| compound | symmetry | system | theory | electron affinity (EA) [eV] |
|---|---|---|---|---|
| tetragonal cesium lithium iodide CsLiI2 | P4/nmm | (001) facet, 10.5 Å film | r2SCAN+rVV10 | 1.29 |
| lithium azide (LiN3) | C2/m | (010) surface, 11.5 Å film | optB86b-vdW | 2.11 |
| trigonal lithium hexafluoroplumbate | P-31m | (11-20) facet, 5.0 Å film | GGA-PBEsol | 5.93 |
| triclinic MoLuO4Cl | P-1 | (001) facet, 13.0 Å film | DFT-LDA | 5.69 |
| tetragonal VCs2OF5 | I4mm | (100) facet, 6.2 Å film | r²SCAN | 4.54 |
| CaBiO2I | I4mm | (100) surface, 8.0 Å film | optB86b-vdW | 3.18 |
| GaInSSe | - | Mg substitutional on Ga in a sheet, 1 in 9 | SOGGA | 5.22 |
| magnesium metagermanate | - | (110) surface slab, about 8 Å thick, with S for the outermost O | PBEsol+D3 | 5.32 |
| orthorhombic cesium thallium iodide CsTl4I5 | Immm | (010) facet, 10.6 Å film | HSE | 2.24 |
| tetragonal Ag2Cs3Cl3Br2 | I4/mmm | (100) facet, 7.7 Å film | DFT-LDA | 2.93 |
| scandium oxybromide | - | Lu substitutional on Sc in a sheet, 1 in 8 | r²SCAN | 3.78 |
| RbCl3 | P-1 | (100) surface, 22.0 Å film | GGA-PBEsol | 4.47 |
| monoclinic AlGa2B2As5 | Cm | (010) facet, 3.7 Å film | TM | 3.97 |
| trigonal Al3GaP2As2 | P3m1 | (11-20) facet, 9.8 Å film | r²SCAN | 3.80 |
| monoclinic magnesium beryllium selenide MgBe2Se3 | Cc | (010) facet, 5.8 Å film | GGA-PBEsol | 3.37 |
| trigonal GaAl2B3N6 | P31m | (10-10) facet, 4.3 Å film | HSE06@PBE | 2.65 |
| trigonal strontium zinc oxide | P3_121 | (10-10) facet, 16.3 Å film | r²SCAN | 1.93 |
| Ba2SrS3 | P-3m1 | (10-10) surface, 15.2 Å film | AM05 | 1.55 |
| TlCdSb | - | (010) film, about 10 Å thick, with In for the outermost Tl | HISS+SOC | 3.93 |
| InGa2BAs4 | R3m | (11-20) surface, 3.9 Å film | HSE | 3.46 |
| tetragonal BiSrSe2F | P4/nmm | freestanding sheet, 2 layers | HSE06+D3 | 4.73 |
| cesium sodium iron chloride double perovskite | - | (110) facet, 10.9 Å film | r2SCAN+rVV10 | 5.52 |
| manganese nickel oxide Mn2NiO8 | - | freestanding sheet | GAM | 7.25 |
| tetragonal potassium lithium chromium oxide KLiCrO4 | I-4 | (100) facet, 11.0 Å film | r²SCAN | 2.90 |